DFT results

Au monomer on the bare TiN(111) surface with Ti termination | rev-vdW-DF2 (remark: the program warned about an electronic state) | adatom–Ti bond length (shortest) at the most stable site: 2.66 angstrom | perpendicular height over the clean surface's highest atom, in the most favorable site: 2.01 angstrom | Bader charge in the ground-state adsorption site: -0.86 e | adatom local spin magnetic moment, magnitude, by Hirshfeld analysis at the energetically most favorable site: 0.10 μB
HCl adsorption on isolated single-layer h-BN without a substrate, coverage 0.74 per nm², intact | RPA+rSE@PBEsol//r2SCAN+rVV10 (remark: not checked against measurements) | adsorption energy, defined as E(adsorbate/surface) − E(surface) − E(free adsorbate): -0.15 eV
(0001)-oriented β-Si3N4 covered by OH and NH species at respective areal densities of 6.0 and 6.0 per nm², etch step (*N)2(*NH)SiF + H2O(g) → (*N)(*NH)SiF(OH) + *NH (H2O breaking the Si-N back bond (to *N)), 1.50 nm² cell | r2SCAN+rVV10 (remark: not checked against measurements; the surface is metastable, as it has a lower form) | pre-reaction adsorption energy (negative = favorable): -0.58 eV | relative energy of the product (separated reactants = 0): 0.37 eV | reaction energy from separated reactants to product at the most favorable site found: 0.01 eV
amorphous In-Ga-Zn-O (In:Ga:Zn = 3:1:2), Ga atom (bonded to 4 O; 3.21 Å from the defect) at an O vacancy holding one H (charge +1; as H on metal; the missing O was bonded to 1 In, 1 Ga and 2 Zn; nearest metals Zn at 2.0 Å, Zn at 2.0 Å, In at 2.5 Å, Ga at 2.9 Å and Ga at 3.2 Å) | r2SCAN meta-GGA (remark: such values missed their lab check; a learned potential made the glass) | ⁷¹Ga QCC (C_Q): 11.0 MHz | EFG tensor asymmetry: 0.71
amorphous InGaZnO4 (cooled at 3 K/ps), O atom (bonded to 3 In and 1 Zn; 3.05 Å from the defect) at an O vacancy (charge 0; the missing O was bonded to 1 In, 1 Ga and 2 Zn; nearest metals Ga at 1.5 Å, Zn at 1.5 Å, In at 2.2 Å, Zn at 2.5 Å and Zn at 3.6 Å) | LAK on r2SCAN geometries (remark: such values missed their lab check; a learned potential made the glass; the sign means little, as η is near 1) | ¹⁷O quadrupole coupling constant (C_Q): -1.43 MHz
dissociation of PH2(NH2)⁺ into PH2 and NH2⁺ in the gas phase | ωB97M-V//ωB97X-D3(BJ) (remark: not checked against measurements) | ΔE_diss(0 K): 5.84 eV
amorphous In-Ga-O with In:Ga = 3:1, O atom (bonded to 3 In; 1.88 Å from the defect) at interstitial H (charge +1; as a hydroxyl; nearest metals Ga at 2.4 Å, In at 2.5 Å, Ga at 2.5 Å, In at 2.6 Å and In at 3.3 Å) | r2SCAN meta-GGA (remark: such values missed their lab check; a learned potential made the glass) | ¹⁷O quadrupole coupling constant (C_Q): 3.95 MHz | EFG tensor asymmetry: 0.74
loss of one O atom from adsorbed OCHC(O)O to the Cu(111) surface, leaving CHC(O)O* and O* | RPBE//rev-vdW-DF2 | energy barrier for the surface reaction from the adsorbed initial state: 2.32 eV
amorphous In-Ga-Zn oxide (In:Ga:Zn = 2:2:1), O atom (bonded to 2 In, 1 Ga and 1 Zn at 1.81 to 2.51 Å), defect-free, quenched sample 8 | LAK on r2SCAN geometries (remark: such values missed their lab check; a learned potential made the glass; the sign means little, as η is near 1) | ¹⁷O quadrupole coupling constant (C_Q): 2.41 MHz
amorphous form of Ga2O3, Ga atom (with a share of the trapped electrons; neighbours O at 1.90, 1.94 and 1.99 Å; nearest metal Ga at 2.46 Å; 1.87 Å from the defect) at an O vacancy (charge 0; the missing O was bonded to 3 Ga; nearest metals Ga at 1.7 Å, Ga at 1.9 Å, Ga at 3.1 Å, Ga at 3.2 Å and Ga at 3.7 Å) | r2SCAN meta-GGA (remark: such values missed their lab check; a learned potential made the glass; includes a lasting rearrangement of the glass; the sign means little, as η is near 1) | ⁷¹Ga QCC (C_Q): 27.0 MHz | EFG tensor asymmetry: 0.95
B2 AuY (Pm-3m, no. 221), r2SCAN structure | r2SCAN+SOC | ballistic conductance per unit area across the (001) plane: 0.513 ×10¹⁵ S/m² | ballistic conductance per unit area across the (110) plane: 0.559 ×10¹⁵ S/m² | ballistic conductance per unit area across the (111) plane: 0.581 ×10¹⁵ S/m²
cubic OsSi (Pm-3m, no. 221), substitutional C (C_Si) in the off-centre configuration | r2SCAN meta-GGA | point-defect relaxation volume from a 216-site supercell calculation: 0.8 Å3 | d_min(defect–Si): 1.81 angstrom | off-center displacement of the C defect atom: 1.49 angstrom | Bader charge of the C defect atom: -1.48 e
ZrF4 bulk (C2/c), etch reaction ZrF4(s) + pyridine(g) → ZrF4(py)(g) (py = pyridine) | ωB97M-V//r2SCAN+rVV10 (remark: only r2SCAN+rVV10 has a lab check's verdict) | overall reaction energy, normalised to the number of atoms removed: 1.50 eV
bare Ru(0001) surface, reaction SiH2(NEt2)2 → C8H21N2Si* + H* (by C-H scission; SiH2(NEt2)2 = bis(diethylamino)silane), 1.57 nm² cell, gas at 10 Pa | transition-state theory on optB88-vdW//r2SCAN+rVV10 (remark: r2SCAN+rVV10 missed its lab check on sticking probabilities; a lower path may exist; other bonds change too; with estimated vibrations) | log10 of net reaction events per site per second at 150 °C, disregarding competing reactions: 4.3 | log10 of net reaction events per site per second at 250 °C, disregarding competing reactions: 4.2 | log10 of net reaction events per site per second at 350 °C, disregarding competing reactions: 4.2 | log10 of net reaction events per site per second at 450 °C, disregarding competing reactions: 4.2
polar o-HfO2 co-doped on the cation sublattice with Lu (6.25%) and Ta (6.25%), stress-free, one quasi-random Hf28Lu2Ta2O64 cell, single domain, axis 1 the long one and 3 along the polarization as counted from fluorite | GGA-PBEsol (remark: not checked against measurements) | piezoelectric constant e33: -1.32 C/m² | piezoelectric constant e31: -1.59 C/m² | piezoelectric constant e32: -1.39 C/m² | piezoelectric constant e15: -0.23 C/m² | piezoelectric constant e24: 0.70 C/m²
hydrogen interstitial defect in a-In-Zn-O, In/Zn = 1/5, 24 sampled sites that can trap electrons, Fermi level at the conduction band minimum | HSE06 hybrid DFT (remark: a learned potential made the glass) | fraction of sites with stable charge state +1: 100 %